Calculated properties

## monoclinic HfO2, Os at the Hf position, q = -1, S = 1/2, approximately C1 symmetry
r2SCAN on HSE06 geometries results
summed spin population Σρ(Hf): 0.01 electrons
summed spin population Σρ(O): 0.18 electrons
summed spin population Σρ(Os): 0.80 electrons

## HfSiO4 (I41/amd), Ti on Hf's site next to a vacancy of O, charge +1, spin 1/2, about Cs symmetry
HSE results
summed spin population Σρ(Hf): 0.01 electrons
summed spin population Σρ(O): 0.07 electrons
summed spin population Σρ(Si): 0.00 electrons
summed spin population Σρ(Ti): 0.92 electrons

## ordered Hf0.5Zr0.5O2 (Pc, no. 7), complex of W at the Hf position and an O self-interstitial, ferroelectric orthorhombic phase with alternating (001) planes of Hf and Zr, q = -1, S = 1/2, near-C1 symmetry
HSE results
summed spin population Σρ(Hf): 0.01 electrons
summed spin population Σρ(O): 0.19 electrons
summed spin population Σρ(W): 0.77 electrons
summed spin population Σρ(Zr): 0.03 electrons